Calculated properties

zirconium (Zr) (#194), interstitial nickel (Niᵢ) diffusion by r²SCAN (remark: not checked against measurements) -> formation energy of the highest transition state for Ni migration, referenced to bulk Ni 1.04 eV
hafnium (Hf) (#194), interstitial copper (Cuᵢ) diffusion by r²SCAN (remark: not checked against measurements; a lower path may be missing) -> formation energy of the highest transition state for Cu migration, referenced to bulk Cu 2.61 eV
molybdenum disilicide (MoSi₂) (#139), interstitial tantalum (Taᵢ) diffusion by optB86b-vdW on r2SCAN geometries (remark: not checked against measurements; may not be converged with the cell's size) -> formation energy of the highest transition state for Ta migration, referenced to bulk Ta 8.56 eV
Ta (P42/mnm), Co migration by the interstitial mechanism by RPBE on r2SCAN geometries (remark: not checked against measurements) -> formation energy of the highest transition state for Co migration, referenced to bulk Co 2.34 eV
titanium diboride (TiB₂) (#191), interstitial cobalt (Coᵢ) diffusion by RPBE on r2SCAN geometries (remark: not checked against measurements; may not be converged with the cell's size) -> formation energy of the highest transition state for Co migration, referenced to bulk Co 7.12 eV
Ti (P63/mmc), Cu migration by the interstitial mechanism by PBEsol on r2SCAN geometries (remark: not checked against measurements) -> formation energy of the highest transition state for Cu migration, referenced to bulk Cu 2.17 eV
zirconium diboride (ZrB₂) (#191), interstitial nickel (Niᵢ) diffusion by r²SCAN (remark: not checked against measurements; may not be converged with the cell's size) -> formation energy of the highest transition state for Ni migration, referenced to bulk Ni 7.37 eV